First-principles data

At the r2SCAN level, Hg6ZnCdTe8 in No. 1 shows an energy of mixing ΔE_mix (reference states: Hg3ZnTe4 and Hg3CdTe4, both in space group Pc) of 0.505 meV per atom.